Simulation summary

formula, space group, system, theory, remark, result
amorphous InGaZnO4, -, "O atom (bonded to 1 In, 1 Ga and 2 Zn; 3.06 Å from the defect) at an O vacancy (charge 0; the missing O was bonded to 1 Ga and 2 Zn; nearest metals Ga at 1.5 Å, Zn at 1.5 Å, Zn at 2.2 Å, Ga at 3.2 Å and Ga at 3.6 Å)", LAK on r2SCAN geometries, such values missed their lab check; a learned potential made the glass, ¹⁷O C_Q -2.50 MHz
gaseous AlCl2(NH2), -, name: amidodichloroaluminium, ωB97X-D3(BJ), -, center-to-ligand Al-Cl separation 2.080 Å; distance between Al and N 1.750 Å; angle between two Al–Cl bonds 119 °; Cl–Al–N angle 120 °
In₅RhLa, "P4/mmm, no. 123", r²SCAN geometry, DFT-PBEsol, -, Fermi velocity averaged over the Fermi surface 7.86 ×10⁵ m/s
α-cristobalite SiO₂(101) with 4.9 Q³ silanols/nm², -, "Hf atom (in C9H17HfN2; bonded to 2 N and 5 C, and to O of the surface) of the adsorbed product of the step O-H* + HfCp(NMe2)3 → O-Hf(C5H5)(NMe2)2* + HNMe2, at a coverage of 0.61/nm²", PBEsol ΔSCF on r2SCAN+rVV10 geometries, not checked against measurements; the product may have lower forms; less sure for a transition metal in a compound, Hf 4f7/2 core-level shift relative to Hf bonded to 3 N and 5 C in gas-phase HfCp(NMe2)3 0.85 eV
splitting of surface-bound MoO₂ into surface-bound MoO and one oxygen adatom on the molybdenum/silicon-terminated (110) face of tetragonal MoSi₂, -, -, harmonic transition-state theory on optB88-vdW//rev-vdW-DF2, the same calculation in rev-vdW-DF2 missed its lab check on barriers, "log10 of the forward rate coefficient in s⁻¹ at 200 °C -2.3; log10 of the forward rate coefficient in s⁻¹ at 300 °C 0.3; log10 of the forward rate coefficient in s⁻¹ at 400 °C 2.1; log₁₀(k_−1/s⁻¹), reverse step, per site with θ = 1 for each reacting adsorbate, T = 300 °C 8.5"
isolated Mo adatom on Ru(0001) whose top layer contains Sn at a fraction of 1/4, -, -, RPBE, not checked against measurements; the added element's arrangement is assumed, activation energy for adatom hopping along the easiest direction 1.562 eV; exchange diffusion barrier with a surface atom 1.717 eV
amorphous Al₂O₃ film surface with an areal OH density of 7.2/nm², -, "MoO2Cl2 adsorbed on a full inhibitor layer of benzenethiol (bound by PhSH + OH* → C6H5S* + H2O; 2.7 per nm²), less one molecule per cell,, in-plane cell area 1.11 nm²", transition-state theory on rev-vdW-DF2//r2SCAN+rVV10, not checked against measurements; one patch of a glass that a learned potential made; the slab has a lower form; with estimated vibrations, "Arrhenius activation energy for molecular desorption (400 °C) 1.04 eV; log10[k_des,mol (s⁻¹)] at 250 °C 7.2; log10[k_des,mol (s⁻¹)] at 400 °C 9.5; log10[k_des,mol (s⁻¹)] at 550 °C 10.9"
amorphous In-Ga-Zn oxide (In:Ga:Zn = 4:2:3), -, "Ga atom (bonded to 5 O; 2.98 Å from the defect) at an O vacancy holding two H (charge 0; as two H on metals; the missing O was bonded to 3 In; nearest metals In at 2.0 Å, In at 2.2 Å, In at 2.3 Å, Ga at 3.0 Å and Zn at 3.1 Å)", LAK on r2SCAN geometries, such values missed their lab check; a learned potential made the glass, ⁷¹Ga quadrupolar coupling constant C_Q 14.5 MHz
Ta₂O₅ in non-crystalline form, -, "one H2 molecule, deepest energy well in a single cell, centered 3.15 Å from the closest atom of the undisturbed matrix, with a closest contact of 2.85 Å between H and O", rev-vdW-DF2 on r2SCAN+rVV10 geometries, not checked against measurements; a learned potential made the glass, "E_sol (vs. free gas, < 0 if bound) -0.18 eV"
gaseous GaHBr2⁺, -, "doublet, cation of: dibromohydridogallium", ωB97X-D3(BJ), -, ZPE 0.234 eV
a 4-layer stack of InSe in AbbA BccB CaaC AccA stacking, -, "sites lettered from the bottom, anions in capitals", optB86b-vdW, not checked against measurements, "lattice constant (fixed at the monolayer value) 4.022 Å; interlayer E_bind (per interface) 18.72 meV Å⁻²; electrostatic potential offset between vacuum plateaus (top minus bottom) -16.6 mV; 2D polarization Pz (+z upward, normal to the layers) -0.147 pC/m"
"In-O bond breaking by H₂O₂(aq), without O-O scission, in In₂O₃ modeled as an In(OH)F(H₂O)-OIn(OH)₂(H₂O) cluster", -, "plus 3 explicit H2O, etchant conc. 1 M, route beginning with attachment of the incoming group to the metal", PBE0-D3(BJ)/SMD//B3LYP-D4, "this method missed its lab check; the metal has fewer neighbors than in many solids, so may react far more easily than its film; the metal may hold too few waters; ωB97M-V's barriers on metals are below measured ones; forms with a further bridge, which can be much lower, were left out", "free energy of activation ΔG_act (25 °C, max. rise from reactants or any prior minimum) 44.4 kJ mol⁻¹; lg(k/s⁻¹) per bond from Eyring theory at 25 °C and c(etchant) = 1 mol/L 5.0"
gas-phase reaction GaBr3(C2H4) → GaBr3 + C2H4, -, -, r2SCAN-D4//PBE0-D3(BJ), this method missed its lab check; a ligand is only loosely held, bond dissociation energy at 298 K (as an enthalpy) 38.2 kJ mol⁻¹
S-decorated Σ9 (221)[11̄0] symmetric tilt grain boundary in bcc Mo, -, areal solute density 1.12 atoms/nm², RPBE, the same calculation in r2SCAN missed its lab check, "segregation energy at the most stable site, relative to the most stable site in bulk Mo (negative = bound) -2.38 eV"
cyclo[C(CH2)CCHCHCH] adsorbed on Pt(111), -, -, rev-vdW-DF2, -, shortest adsorbate-to-substrate C–Pt bond distance 1.97 Å; maximum C-C bond length within the adsorbate 1.51 Å
ordered Ga₀.₁₂₅Al₀.₈₇₅N, "Cm, no. 8", "Zn_{Al} defect, chemically ordered alloy, 2a site, 4 N neighbors, mean bond length 1.90 Å", DFT-HSE06, -, "d_min(Zn–N), q = 0 1.98 Å; displacement of Zn from the lattice site in charge state 0 0.08 Å; d_min(Zn–N), q = -1 2.02 Å; displacement of Zn from the lattice site in charge state -1 0.02 Å"
2-atom aluminum cluster on the bare (0001) face of β-Si₃N₄, -, "lowest total energy among the structures sampled, no cluster-surface reaction", DFT-PBEsol, "the same calculation in r2SCAN+rVV10 missed its lab check; the surface is metastable, as it has a lower form", "average adatom–adatom binding energy per atom of the cluster, isolated-adatom reference (positive = attractive) -0.48 eV; binding energy of one atom to the rest of the adsorbed cluster, relative to an isolated adatom (positive if bound) -0.96 eV; E_f/atom, referenced to the bulk metal -0.58 eV; per-atom atomisation energy of the adsorbed cluster into gas-phase atoms, leaving the clean slab 4.39 eV"
the reaction CH3CH* → CH3* + CH* on Si-terminated ZrSi2(021) (axes c < a < b), -, -, harmonic transition-state theory on rev-vdW-DF2, this method missed its lab check on barriers, "log10 of the forward rate coefficient in s⁻¹ at 200 °C -6.5; log10 of the forward rate coefficient in s⁻¹ at 300 °C -3.1; log10 of the forward rate coefficient in s⁻¹ at 400 °C -0.7; log₁₀(k_−1/s⁻¹), reverse step, per site with θ = 1 for each reacting adsorbate, T = 300 °C -11.0"
bcc W(110) with one adsorbed N atom per cell, -, 114 Å² surface cell, DFT-r2SCAN, not checked against measurements, fraction of reflected electrons with conserved in-plane wavevector 0.70; fraction of electrons reflected into a different band 0.20
InNi₂Sc, "Fm3̄m, no. 225", "grain-boundary-free, perfectly rough surfaces (p = 0), orientationally averaged", PBEsol + a Boltzmann size-effect model, not checked against measurements; its bulk resistivity comes from a calculation that missed its lab check, resistivity at 295 K for a film thickness of 5 nm 23.5 micro-ohm cm; resistivity at 295 K for a film thickness of 10 nm 18.5 micro-ohm cm; resistivity at 295 K for a film thickness of 20 nm 16.1 micro-ohm cm; resistivity at 295 K for a film thickness of 50 nm 14.7 micro-ohm cm
titanium–tin neutral-atom pair in isolation, -, "lowest electronic state found, head-on collision, vs. center-of-mass energy", scalar-relativistic Hartree-Fock, not checked against measurements, r_min at 1 eV 2.245 Å; r_min at 3 eV 2.078 Å; r_min at 10 eV 1.766 Å; r_min at 30 eV 1.451 Å; r_min at 100 eV 1.133 Å; r_min at 300 eV 0.850 Å
Hf_Ti at the 180° (100) domain wall in tetragonal BaTiO₃, -, "a and b locked to those of SrTiO₃, defect with q = 0 at (0.5, 0.5, 0.5) (non-polar parent cell, fractional), A_wall = 65 Å² per defect, flat-wall switching path", LDA on r2SCAN+rVV10 geometries, not checked against measurements; may not be converged with the cell's length, "activation energy for the domain wall to step through the defect (easier direction) 0.198 eV; Ea for the wall step through the defect, harder direction 0.198 eV; overall energy barrier for the domain wall to pass the defect, easier direction 0.375 eV; overall activation energy for the domain wall to cross the defect, harder direction 0.375 eV; activation energy for motion of an equal area of pristine domain wall 0.350 eV"
AlCl₃ on unpassivated Si(111) (2×2) with adatoms and rest atoms, -, "non-dissociative adsorption, θ = 0.65 nm⁻²", rev-vdW-DF2//r2SCAN+rVV10, "the same calculation in r2SCAN+rVV10 missed its lab check; counts from the monomer, though the vapour can be largely dimers", adsorbate binding energy Eb (more negative = stronger binding) -1.83 eV
gas-phase dissociative ionization e⁻ + Ir(hfac)(CO)2 → Ir(hfac)(CO) + CO⁺ + 2 e⁻, -, hfac: hexafluoroacetylacetonato, B2GP-PLYP-D3(BJ)//ωB97X-D3(BJ), not checked against measurements, 0 K thermochemical threshold energy 17.21 eV
gaseous Bi(OMe)3, -, name: trimethoxobismuth, binary-encounter-Bethe (BEB) theory on Hartree-Fock orbitals with an ωB97M-V threshold, not checked against measurements, ionization rate constant Kiz for Maxwellian electrons at Te = 2 eV 2.7e-16 m³/s; ionization rate constant Kiz for Maxwellian electrons at Te = 3 eV 2.5e-15 m³/s; ionization rate constant Kiz for Maxwellian electrons at Te = 5 eV 1.8e-14 m³/s; ionization rate constant Kiz for Maxwellian electrons at Te = 10 eV 1e-13 m³/s
gas-phase reaction Hf(NHMe)4 → HfH(NHMe)3 + HN=CH2, -, -, transition-state theory on ωB97M-V//PBE0-D3(BJ), not checked against measurements; the saddle lies below the separated products, log10(k∞/s⁻¹) at 200 °C -6.6; log10(k∞/s⁻¹) at 300 °C -3.2; log10(k∞/s⁻¹) at 400 °C -0.9
Ta at the Σ5 CSL twist boundary on the (001) plane of fcc Rh, -, "Rh-site substitution, solute areal density 2.77 nm⁻²", LAK + Landauer transport, the same calculation in r2SCAN missed its lab check on pure metals' clean boundaries; the solute changed the boundary's structure; may not be converged, added area-specific resistance vs. the undoped boundary 0.112 fΩ m²; area-specific resistance 0.487 fΩ m²; mean electron reflection probability 53.9 %; Landauer–Büttiker conductance per unit area 1.106 ×10¹⁵ S/m²
oxidative attack of peracetic acid on the Si–Ge bond of SiH₂(GeH₃)–GeH₃ (a cluster mimicking SiGe) in aqueous medium, -, "one-step oxidation, [etchant] = 1 M, 3 extra explicit H2O", ωB97M-V/SMD//B3LYP-D4, this method missed its lab check; ωB97M-V's barriers for Ge and SiGe are far above those from measured etch rates, "free energy of activation ΔG_act (25 °C, max. rise from reactants or any prior minimum) 118.4 kJ mol⁻¹; lg(k/s⁻¹) per bond from Eyring theory at 25 °C and c(etchant) = 1 mol/L -8.0; dilute-limit log k at 25 °C (k = second-order Eyring rate constant per bond in M⁻¹ s⁻¹) -8.0"
CoSi₂, -, "(132) facet, fluorite-type, no reconstruction, stoichiometric stepped surface with (111) terraces ending in a full Si-Co-Si layer, edge termination ranked second in stability by PBEsol at the midpoint of the chemical potential range, minimum coordination number 5 (on Si)", DFT-PBEsol, not checked against measurements, electron work function 4.9 eV
monoclinic HfO₂, -, "B_{Hf} defect, charge +1, spin 1, about C1 symmetry, nucleus: B with 3 O at 1.36 to 1.40 Å and 1 Hf at 2.55 Å, part of the defect, 3.08 Å from the atom with the most spin", DD-PBE0 on HSE06 geometries, "a lower, rearranged state exists", ¹¹B Fermi contact term A_iso -0.17 MHz; dipolar hyperfine coupling T of ¹¹B (A∥ = a_iso + 2T) -0.32 MHz; boron-11 quadrupole coupling constant (QCC) 3.43 MHz; site spin magnetisation (Voronoi-cell integration) -0.001 electrons
"amorphous multicomponent oxide with In, Ga and Zn cations in a mole ratio of 4:1:1", -, "O atom (bonded to 3 In at 2.06 to 2.11 Å), sample 1, generated by quenching, no defect introduced", DFT-r2SCAN, such values missed their lab check; a learned potential made the glass, ¹⁷O C_Q 4.76 MHz; asymmetry parameter η of the electric field gradient tensor 0.34
silicon–chromium neutral-atom pair in isolation, -, lowest-energy electronic state found, scalar-relativistic r2SCAN, -, highest occupied molecular orbital (HOMO) energy at r = 0.45 Å -5.70 eV; highest occupied molecular orbital (HOMO) energy at r = 0.5 Å -6.08 eV; highest occupied molecular orbital (HOMO) energy at r = 0.6 Å -6.00 eV; highest occupied molecular orbital (HOMO) energy at r = 0.7 Å -5.11 eV; highest occupied molecular orbital (HOMO) energy at r = 0.8 Å -3.95 eV; highest occupied molecular orbital (HOMO) energy at r = 0.9 Å -3.63 eV